Simulation summary

At the HSEsol level, cubic Ir7In [Fm-3m] (remark: without LO-TO splitting) shows a highest Γ-point phonon frequency of 243 cm-1. At the DFT (PBEsol) level, rhombohedral MgIn2HfO6 [R3] (-4.5% [11-20] uniaxial strain) (remark: without LO-TO splitting) shows a highest Γ-point phonon frequency of 669 cm-1. According to DFT (PBEsol), VTiSiC3 [P3m1] (at 3 GPa) (remark: without LO-TO splitting) has a highest Γ-point phonon frequency of 797 cm-1. At the MEAM (force field) level, Nb [Fddd] (at 9 GPa) (remark: doubtful: it relaxed to a cell whose proportions differ from the given one's by over 8%; without LO-TO splitting) shows a highest Γ-point phonon frequency of 119 cm-1. According to PET-OMat-S (machine-learned potential), TaNbAl6 [P4/mmm] (on the lattice of TaNbW6) (remark: without LO-TO splitting) has a highest Γ-point phonon frequency of 282 cm-1. According to r2SCAN meta-GGA, tetragonal Ca4BiTe2Br [I4/mmm] (at 1.5 GPa) (remark: without LO-TO splitting) has a highest Γ-point phonon frequency of 191 cm-1. According to DFT (PBEsol), monoclinic Cs2Zn2SnTe4 [C2/m] (remark: without LO-TO splitting) has a highest Γ-point phonon frequency of 192 cm-1. According to r2SCAN meta-GGA, tetragonal RbKCaH4 [I4mm] (remark: without LO-TO splitting) has a highest Γ-point phonon frequency of 1211 cm-1. According to DFT (PBEsol), tetragonal Mg3Y2Hf [P4/mmm] (remark: without LO-TO splitting) has a highest Γ-point phonon frequency of 245 cm-1. According to PET-OMat-S (machine-learned potential), orthorhombic NbVFe [Imma] (+2.4% equibiaxial strain in (010), other strain components zero) (remark: without LO-TO splitting) has a highest Γ-point phonon frequency of 335 cm-1. According to PET-OMAD-S+D3(BJ) (machine-learned potential), rhombohedral HgCd4SeTe4 [R3m] (remark: without LO-TO splitting) has a highest Γ-point phonon frequency of 190 cm-1. At the SevenNet-0 (machine-learned potential) level, rhombohedral In3Al2AsSb4 [R3m] ((10-10) plane strained biaxially by +2%) (remark: without LO-TO splitting) shows a highest Γ-point phonon frequency of 291 cm-1.